HSE06 run on O vacancy defect near the polar-face SiO2/4H-SiC interface, model no. 3, 3.8 Å into the amorphous SiO2 from interface 1, the Si face, (0001), of 4H-SiC against SiO2, at a site bonded to 2 Si (remark: one site in one model) finished: integrated spin density in charge state 0 = 0.00 μ_B, minimum silicon–silicon separation across the vacancy in the 0 charge state = 2.50 angstrom
HSE06 ΔSCF on r2SCAN geometries run on amorphous ternary oxide containing indium and gallium in a mole ratio of 1 to 1, Ga atom (neighbours O at 1.88, 1.91, 1.98 and 1.99 Å; H at 1.69 Å; nearest metal Ga at 2.89 Å; 1.69 Å from the defect) at an O vacancy with one H 4.3 Å away (charge -1; as H on metal; the missing O was bonded to 1 In and 2 Ga; the metals nearest to the vacant site are Ga at 1.6 Å, Ga at 1.7 Å, In at 1.8 Å, Ga at 2.7 Å and Ga at 4.2 Å) (remark: not checked against measurements; a learned potential made the glass; metals trap two of the electrons, and in HSE06 such forms are almost never as stable as charge +1; without the cell's charged background, about 0.2 eV higher per unit of positive charge) finished: Ga 2p core-level binding energy shift relative to the Ga average in the defect-free film = -0.04 eV
HSE06 run on diamond cubic Si (space group Fd-3m), Bi on Si's site next to a vacancy of Si, charge +1, spin 1, about Cs symmetry, nucleus: Si with 3 Si at 2.34 to 2.35 Å, with the most spin, mean of 2 alike (remark: the ground state is unsure; the isotropic part lacks core polarization) finished: ²⁹Si isotropic hf coupling (Axx + Ayy + Azz)/3 = -124 MHz, b(²⁹Si) (A∥ = a + 2b) = -24.3 MHz
PBEsol on rescaled r2SCAN geometries run on Ag (space group Fm-3m), free-standing 1.19 nm thick (111) film, 5 atomic layers, with 6.9 N atoms/nm² adsorbed in an ordered layer on the top face, 300 K, current along [1-21] (remark: not checked against measurements; functionals differ widely on its moments) finished: ballistic conductance per unit width at E − EF = -0.2 eV = 10.2 G₀/nm, ballistic conductance per unit width at E − EF = -0.1 eV = 10.1 G₀/nm, ballistic conductance per unit width at E − EF = +0.1 eV = 7.92 G₀/nm, ballistic conductance per unit width at E − EF = +0.2 eV = 8.45 G₀/nm
optB88-vdW//rev-vdW-DF2 run on bond-breaking step RhCl(PF3)2* → Rh(PF3)2* + Cl* on oxygen-precovered rhodium (111), 5.1 O nm⁻², 1.57 nm² cell (remark: the same calculation in rev-vdW-DF2 missed its lab check on clean surfaces' barriers; the barrier may be too high, as the path starts above the reactants' lowest state) finished: activation energy from the adsorbed reactant = 0.45 eV, transition-state energy relative to the gas-phase reactant = -2.33 eV, coverage-induced shift of the transition-state energy from its clean-surface value, both relative to the gas phase = 1.01 eV
HSE06 on r2SCAN geometries run on amorphous ternary oxide containing indium and gallium in a mole ratio of 2 to 1, In atom (bonded to 5 O; 3.15 Å from the defect) at an O vacancy (charge +2; the missing O was bonded to 2 In and 1 Ga; nearest metals In at 2.2 Å, In at 2.2 Å, Ga at 2.9 Å, In at 3.1 Å and Ga at 3.2 Å) (remark: such values missed their lab check, which had only other elements; a learned potential made the glass) finished: ¹¹⁵In nuclear quadrupole coupling constant (C_Q) = 140 MHz
HSE06 + one-dimensional multiphonon theory run on sapphire (Al2O3), fluorine–vacancy defect pair (F_O–V_O), net spin 0 μB at charge +1 and 1 μB at charge 0, in a metastable form at charge +1 (remark: such values missed their lab check badly, and real capture can be far faster) finished: direct multiphonon-emission cross section for conduction-band electron capture at 300 K, q = +1 = 2.6e-14 cm², direct multiphonon-emission cross section for conduction-band electron capture at 150 K, q = +1 = 5.7e-14 cm², direct multiphonon-emission cross section for conduction-band electron capture at 450 K, q = +1 = 1.6e-14 cm², electron trapping coefficient at 300 K via direct multiphonon emission, trap charge state +1 prior to capture = 5e-07 cm³/s, thermal activation energy of σn near 300 K, electron capture at q = +1 = -0.03 eV
RPBE run on Ag at the bcc W Σ5 (310)[001] symmetric tilt GB, one solute atom per 0.79 nm² (remark: only its sign in r2SCAN was checked against measurements) finished: Rice-Wang change in work of separation per solute atom, solute at its most stable site on either fracture surface (negative if embrittling) = -2.40 eV
PBEsol run on antipolar orthorhombic (Pbca) HfO2 doped with 12.5 cat.% Ce, clamped to the polar phase's (111) plane at -2% biaxial strain, in its own lowest orientation, one quasi-random Hf28Ce4O64 cell (remark: not checked against measurements) finished: smallest pseudocubic lattice constant = 5.025 angstrom, intermediate pseudo-cubic cell parameter = 5.076 angstrom, max(apc, bpc, cpc) = 5.214 angstrom
ωB97M-V/C-PCM//B3LYP-D4 run on the aqueous oxidation of the Ge-Si bond of GeH(OH)2-SiH3 (a cluster model of SiGe) by H2O2 with HCl, 3 further explicit waters, etchant at 1 mol/L, its parts already together, multistep oxidation (remark: this method missed its lab check; in ωB97M-V/SMD it lies below a neighboring minimum, so is no barrier from that side) finished: G(TS1) − ΣG(isolated reactants) at 25 °C (Si–O bond formation and 2 H transfers) = 36.3 kJ mol⁻¹
r2SCAN run on wurtzite GaN (space group P63mc), Be on Ga's site next to a vacancy of N, charge 0, C3v symmetry, local vibrational mode: the 3rd highest of 3, in a phonon gap finished: mode kinetic energy fraction on the defect Be = 0.68, highest single-atom kinetic energy fraction of the mode among 3 N neighbors at 1.71 Å from the defect Be atom = 0.06, KE(N)/KE(mode) for N at 1.71 Å from defect Be (2nd highest ratio of 3 such atoms) = 0.05, fraction of the mode's kinetic energy on an N atom 1.71 Å from the defect's Be (3rd largest fraction among 3 such atoms) = 0.04, tilt of the defect Be atom's oscillation direction away from the c-axis = 2 degrees
PBE0-D3(BJ)/SMD//B3LYP-D4 run on aqueous-phase reaction between H2O and Se(GeH3)(GeH2OH) forming SeH(GeH3) and GeH2(OH)2, undissociated molecules at 1 mol/L in pure water, no explicit solvent (remark: checked against only a few measurements) finished: reaction Gibbs energy ΔrG at 25 °C = 24.8 kJ mol⁻¹